Calculations on the gas-phase dissociative electron attachment e⁻ + GaCl2(NMe3) → GaCl(NMe3)⁻ + Cl with r2SCAN-D4//ωB97X-D3(BJ) (remark: not checked against measurements) yield a thermodynamic threshold (T = 0 K) of 2.82 eV. Calculations on the net ALD reaction TiBr4(g) + 4 SiH2I2(g) → TiSi2(s) + 4 HI(g) + 4 HBr(g) + 2 SiI2(g) with ωB97M-V with measured sublimation enthalpies and rev-vdW-DF2's formation energy of the solid (remark: this method missed its lab check) yield a reaction enthalpy ΔH at T = 298 K of 7.00 eV. Calculations on oxygen vacancy (V_O) in amorphous gallium zinc oxide with Ga:Zn = 5:1 (174-atom supercell, sample 7, E_F at the CBM, referenced to ½O2) with HSE06 (remark: a learned potential made the glass; not checked against measurements) yield a sum of the lowest formation energy and the long-range migration barrier, charge +2 of 5.04 eV. With CCSD(T)//ωB97X-D3(BJ), we obtain for the vapor-phase conversion of MoF6 and Al(C2H5)3 into Mo(C2H5)F5 and Al(C2H5)2F by exchange of ligands (remark: not checked against measurements) an enthalpy of reaction at 298 K of -117.3 kJ/mol. With optB88-vdW//rev-vdW-DF2, we obtain for carbon adatom layer on the CoSi(100) surface exposing both cobalt and silicon (1.17 nm² surface supercell) (remark: not checked against measurements; the surface itself rearranges; may be far too high, as forms that rebuild the surface were set aside) an integral formation energy per adsorbate at 10.2 nm⁻², CH4(g)/H2(g) references of 2.62 eV. With DD-PBE0, we obtain for interstitial H in amorphous Ga2O3 (180-atom sample no. 2) (remark: a learned potential made the glass; not checked against measurements) a position of the (+1/-1) defect level below the bottom of the conduction band (energetically most favourable site for each charge, hydride centres only at -1) of 0.64 eV and a CTL (+1/-1) depth from the CBM, most stable site at each charge of 0.64 eV. Calculations on cyclo[CCHCH(O)CHCHCH]* + O* → cyclo[CCCH(O)CHCHCH]* + OH* on Ir(211) with rev-vdW-DF2 (remark: this method missed its lab check) yield an activation energy E_a (reference: reactants adsorbed separately) of 1.54 eV. With r2SCAN, we obtain for the γ-line for a rigid shift of 1/2[110] on the (001) plane of Al (space group No. 225) (remark: not checked against measurements) an unstable stacking fault energy γ_usf with relaxation only normal to the slip plane of 480 mJ/m², a u_max/u_slip on the γ-line, with relaxation only perpendicular to the slip plane of 0.5 and a maximum restoring stress, relaxation along the plane normal only of 6.14 GPa. With PBEsol, we obtain for the band of the Si-H stretch of SiH2 bonded to two O (2 modes per cell) at the reacting site after the step O-H* + O-SiH3* → (O)2SiH2* + H2 (earlier: SiH3(NiPr2) binds at O-H and loses NiPr2 as HNiPr2) on amorphous SiO2 with 4.1 OH per nm² (1.5 nm² cell) (remark: not checked against measurements; one small patch, and a learned potential made the glass; the product may have lower forms; rough, from few k-points) a sum of the two in-plane components of the infrared intensity per cell of 210 km/mol. Calculations on Sc at the Σ3 [1-10] symmetric tilt grain boundary with (111) boundary plane in bcc Mo (replacing Mo, 1.45 solute atoms per nm²) with PBEsol + Landauer transport (remark: the same calculation in r2SCAN missed its lab check on pure metals' clean boundaries; may not be converged) yield a solute-induced increase in specific grain boundary resistance of 0 fΩ m², a RA of 0.773 fΩ m², a mean electron reflectance of 49.2 % and a ballistic Landauer conductance per unit area of 0.6366 ×10¹⁵ S/m². Calculations on a neutral missing aluminum atom (v(Al)) in TiAl (space group No. 123) (Δμ_Al = 0 relative to the pure element) with r2SCAN (remark: not checked against measurements; run without spin, though r2SCAN would give the crystal moments) yield an E_f of 3.06 eV. Calculations on single Ni adatom on a freestanding 1T-PtSe2 monolayer with HSE06 (remark: such sites, shapes and spins missed their lab check) yield a spin magnetic moment per supercell, charge state +2 of 2 μ_B, a Ni–Se bond length to the nearest neighbor (q = +2) of 2.41 Å, a perpendicular height of the Ni atom above the sheet's outermost atomic plane for q = +2 of 1.27 Å, a net atomic charge of Ni from Bader analysis, charge state +2 of 0.78 e, a spin magnetic moment per supercell, charge state +1 of 1 μ_B and a Ni–Se bond length to the nearest neighbor (q = +1) of 2.44 Å. With B2GP-PLYP-D3(BJ)//ωB97X-D3(BJ), we obtain for the removal of one fluorine atom from an isolated GeFCl3 molecule to leave GeCl3 (remark: not checked against measurements) a bond cleavage energy at 0 K of 5.08 eV. With r2SCAN on r2SCAN+rVV10 geometries, we obtain for the adsorbed product of the step O-H* + Hf(MeCp)2Me(OMe) → O-Hf(MeCp)2Me* + MeOH on hydroxylated monoclinic HfO2(-111), with 2.3 terminal OH and 2.3 bridging OH per nm² (coverage 0.76 per nm²) (remark: the product may have lower forms) a ΔE_vac (adsorbate-covered minus adsorbate-free surface) of -0.58 eV. With HSE06, we obtain for Be-doped wurtzite AlN with 12.5% cation substitution and compensating N vacancies on 4.17% of N sites (fully relaxed, single Al42Be6N46 SQS, single domain) (remark: not checked against measurements) a piezoelectric coefficient e33 of 1.44 C m⁻², a piezoelectric coefficient e31 of -0.56 C m⁻², a piezoelectric coefficient e15 of -0.28 C m⁻² and an e31,eff of a substrate-clamped thin film of -1.00 C m⁻². Calculations on the reaction MoOF4 → MoOF4* (in which the surface's Si-H bond parts) on Si(100)-(2×1), with one H on each dimer atom (1.18 nm² cell) with rev-vdW-DF2//r2SCAN+rVV10 (remark: r2SCAN+rVV10 missed its lab check on barriers; a higher saddle may lie on the way; a spin crossing wasn't calculated; its electronic state is in doubt; the path was followed in a higher electronic state) yield an E_TS − E(separated reactants) of 0.89 eV. Calculations on CoAl(110) slab with Al/Co termination and a CH3C adsorbate layer (0.91 nm² surface supercell) with RPBE//rev-vdW-DF2 (remark: not checked against measurements) yield an integral formation energy per adsorbate at 1.1 nm⁻², CH4(g)/H2(g) references of 1.81 eV, an integral formation energy per adsorbate at 2.2 nm⁻², CH4(g)/H2(g) references of 1.82 eV, an integral formation energy per adsorbate at 3.3 nm⁻², CH4(g)/H2(g) references of 1.83 eV and an integral formation energy per adsorbate at 4.4 nm⁻², CH4(g)/H2(g) references of 1.83 eV. With r2SCAN, we obtain for an O atom (bonded to 1 In, 1 Ga and 1 Zn; 2.80 Å from the defect) at an O vacancy holding one H (charge -1; as H on metal; the missing O was bonded to 1 In and 3 Zn; nearest metals Ga at 1.5 Å, In at 1.8 Å, Zn at 2.5 Å, Zn at 2.6 Å and Zn at 3.3 Å) in amorphous In-Ga-Zn oxide (In:Ga:Zn = 1:1:4) (remark: not checked against measurements; a learned potential made the glass; metals trap two of the electrons, and in HSE06 such forms are almost never as stable as charge +1; without the cell's charged background, about 0.2 eV higher per unit of positive charge; with the core hole its sign may differ) an initial-state contribution to the O 1s binding energy shift from the average over O atoms in the defect-free film of -0.25 eV and an initial-state oxygen 1s core-electron binding energy minus that of the same atom without the defect of -0.21 eV. With harmonic transition-state theory on optB88-vdW//rev-vdW-DF2, we obtain for the surface reaction Al(C2H5)3* + TiI4* ⟶ Al(C2H5)3I* + TiI3* on the Al-terminated Al3Ti(110) slab (remark: the same calculation in rev-vdW-DF2 missed its lab check on barriers; only an estimate, as no saddle converged; a reactant or product has no intact minimum) a log10 k_b (s⁻¹ per site, unit coverages) at 300 °C of 9.0. Calculations on the surface reaction CH4* → CH3* + H* on the Si-terminated IrSi(011) surface (axes b < a < c) with RPBE//rev-vdW-DF2 yield an E_TS − E_IS, with the adsorbed reactant as initial state of 1.27 eV and a transition-state energy referenced to the vapor-phase reactant of 1.36 eV. With r2SCAN+rVV10 on rescaled rev-vdW-DF2 geometries, we obtain for H absorbed interstitially just under the Si-terminated CoSi2(111) surface (2.0 hydrogen atoms per nm², in the most stable of the sites lying 2.58 to 5.16 Å under the surface) (remark: the same calculation in rev-vdW-DF2 missed its lab check on pure metals; the thin clean slab is slightly more stable with its upper planes slid) a reaction energy ΔE for 1/2 H2(g) → absorbed H (ΔE < 0 exothermic) of 0.87 eV and an energy relative to the H adatom of 1.40 eV. Calculations on the 11 O atoms (those within 4 Å of the defect) at an O vacancy holding one H (charge +1; as H on metal; the missing O was bonded to 2 Ga and 1 Zn; nearest metals Ga at 1.8 Å, Zn at 2.1 Å, Ga at 2.3 Å, Zn at 2.9 Å and In at 3.2 Å) in amorphous In-Ga-Zn-O (In:Ga:Zn = 2:1:2) with r2SCAN (remark: not checked against measurements; a learned potential made the glass; without the cell's charged background, about 0.2 eV higher per unit of positive charge) yield a mean initial-state chemical shift in O 1s binding energy with respect to the same sites in the defect-free host of -0.07 eV. Calculations on the aqueous equilibrium [TeO(OH)5]⁻ + C2H2O4 ⇌ [TeO(C2O4)(OH)3]⁻ + 2 H2O (ligand, in any protonation state: oxalate) with ωB97M-V/SMD//B3LYP-D4 with 12 explicit outer waters (remark: not checked against measurements, and ωB97M-V/SMD's mean absolute error on binding constants is 1.8 log units) yield a decimal logarithm of the equilibrium constant K at 25 °C of 1.8 and a standard molar Gibbs energy of reaction at 25 °C of -10.0 kJ/mol. Calculations on the reaction SiMe3(NMe2) → SiMe3* + NMe2* (dissociative adsorption) on bare Au(111) facet (surface cell area 1.16 nm²) with r2SCAN+rVV10 (remark: a structure isn't fully relaxed) yield a ZPE(product) − ZPE(separated reactants) of -0.04 eV. Calculations on a free-standing (0001) film of 8 cation layers cut from α (corundum, R-3c) Al2O3 (indexed on a 4.8 × 4.8 × 13.0 Å cell, with 1 NH3 taken up on each face per 20 Å² cell) with r2SCAN+rVV10 (remark: not checked against measurements) yield a surface energy γ (mean of both faces, relative to the crystal and free NH3 at 0 K) of 1.03 J/m2, a relative energy (bulk R-3c corundum plus free NH3 at 0 K taken as zero) of 156.5 meV per cation and an average adsorption energy E_ads per NH3 molecule, referenced to the clean slab (negative if favourable) of -1.371 eV. With scalar-relativistic r2SCAN, we obtain for an isolated pair of neutral Fe and Sn atoms (lowest electronic state found, positive if the Sn end is positive) a dipole moment at a separation of 2.2 Å of -1.40 D. With optB88-vdW//r2SCAN+rVV10, we obtain for an inhibitor layer of 1-hexyne (bound by BuCCH → C6H9* + ½ H2) on W (110), bare (1.48 nm² surface unit cell) (remark: r2SCAN+rVV10 missed its lab check on layers' densities and losses) a coverage-dependent reaction energy per added molecule (0 to 0.7 molecules per nm²) of -3.69 eV, a coverage-dependent reaction energy per added molecule (0.7 to 1.3 molecules per nm²) of -3.81 eV, a coverage-dependent reaction energy per added molecule (1.3 to 2 molecules per nm²) of -3.79 eV, a coverage-dependent reaction energy per added molecule (2 to 2.7 molecules per nm²) of -4.02 eV, a coverage-dependent reaction energy per added molecule (2.7 to 3.4 molecules per nm²) of -3.71 eV and a coverage-dependent reaction energy per added molecule (3.4 to 4 molecules per nm²) of -3.42 eV. Calculations on Pca2₁ HfO2 with 6.25% Sr on cation sites and compensating vacancies on 3.12% of O sites, dopants filling adjacent cation planes perpendicular to the b axis in turn (fully relaxed Hf30Sr2O62 supercell, single-domain, x_1 along the long axis and x_3 along P, with P referenced to fluorite) with HSE06 (remark: not checked against measurements) yield a piezoelectric charge coefficient (d33) of -2.0 pm/V, a piezoelectric charge coefficient (d31) of -8.8 pm/V, a piezoelectric charge coefficient (d32) of -1.7 pm/V, a piezoelectric charge coefficient (d15) of -12.5 pm/V, a piezoelectric charge coefficient (d24) of 2.4 pm/V and an effective d33,f of a film clamped by its substrate, along c of -4.21 pm/V. With HSE06, we obtain for W on Zn's site in ZnTe (space group F-43m) an emission linewidth at 300 K for electron capture by the +1 charge state of 0.25 eV. With optB88-vdW//r2SCAN+rVV10, we obtain for the reaction Ru(tmm)(CO)3 → C7H5O3Ru* + H* (by C-H scission, and then H2O leaves to the gas, taking the surface's OH with it; Ru(tmm)(CO)3 = tricarbonyl(trimethylenemethane)ruthenium) on wz-CoO(0001) with 5.7 bridging OH nm⁻², as a model of the native oxide on cobalt (1.40 nm² surface unit cell) (remark: not checked against measurements; this method nearly closes the oxide's gap) a reaction energy with the products still adsorbed and the surface annealed, referenced to the separated reactants of -0.30 eV, an overall energy change from isolated reactants to isolated products (with annealing of the surface) of 0.85 eV and an E_des of the gaseous product of 1.15 eV. Calculations on the reaction AlHCl2* → AlHCl* + Cl* on Al/Ir-terminated IrAl(110) with harmonic transition-state theory on rev-vdW-DF2 (remark: this method missed its lab check on barriers) yield a log10 of the reactive sticking probability at 300 °C of 0.0. With B3LYP-D4/C-PCM, we obtain for the second transition state in the aqueous oxidation of the Ge-Si bond of Ge(GeH3)2(OH)-SiH3 (a cluster model of SiGe) by H2O2 (3 further explicit waters, etchant at 1 mol/L, multistep oxidation; at this point: Ge-O forms, Ge-Si breaks, O-O breaks and 2 H transfers) a germanium–silicon separation along the bond to the leaving group of 2.786 Å, a magnitude of the imaginary vibrational frequency of 370 cm⁻¹, a forming Ge–O bond distance of 2.743 Å and a ∠(forming bond, bond to LG) of 36 degrees.